Calculated properties

A C atom (in C3H8ClOSi; bonded to 2 H and 2 C) of the adsorbed product of the step O-Si(nPr)Cl2* + H2O → O-Si(nPr)Cl(OH)* + HCl (earlier: Si(nPr)Cl3 binds at O-H and loses Cl as HCl) on non-crystalline SiO<sub>2</sub> carrying 4.1 OH per nm² of surface (surface coverage 0.69 nm⁻²) was studied in HSE06 ΔSCF on r2SCAN+rVV10 geometries (remark: its lab check passed, but had no case like this; one small patch, and a learned potential made the glass; the surface is metastable, as it has a lower form; the product may have lower forms), where its core-level C 1s binding energy (from the vacuum level of the adsorbate-free surface, calibrated to one measured line) equals 290.37 eV.
A C atom (in C2H5; bonded to 2 H and C, and to 3 Ru of the surface) of the adsorbed product of the step ZnEt2 → ZnEt* + Et* on clean Ru(0001) (surface coverage 0.99 nm⁻²) was studied in PBEsol ΔSCF on r2SCAN+rVV10 geometries (remark: its lab check passed, but had no case like this; the product may have lower forms), where its core-level C 1s binding energy (from the Fermi level, calibrated to one measured line) equals 284.53 eV.